DFT results

Calculations on Ag1 Al2 Mg1 Pd1 (P-1) with MACE-MPA-0 (machine-learned potential) (remark: doubtful) yield an energy of mixing ΔE_mix (reference states: MgAg2Al2 and MgPd2Al2, both in space group C2/m) of -7.234 meV per atom.